Calculated properties

AgCoIrO6 (P-31c) by r2SCAN+U => shear modulus 37.1 GPa, modulus of elasticity 101 GPa, Poisson's ratio (μ) 0.35, D_calc 7.67 g/cm3, bulk modulus of elasticity 99.8 GPa, elastic anisotropy (universal index) 3.6
Sc2NiPt2 (Immm) by r2SCAN => Ni spin moment magnitude (with SOC) 0.21 μ_B, total spin moment (SOC included) 0.28 μB per formula unit